First-principles data

Calculations on argon in an interstitial position (Ar$_{\mathrm{i}}$) in cubic calcium fluoride with r2SCAN yield a net atomic charge of Ar from Bader analysis, defect charge state 0 of 0.00 e.